{"compound": "selenium", "space_group": "C2/m", "method": "LDA", "⟨v_F⟩ [10⁵ m/s]": 5.617}
{"compound": "NaLiS2", "space_group": "P63/mmc", "system": "-1.5% biaxial strain in the (0001) plane", "method": "WC", "computed energy band gap [eV]": 0.72}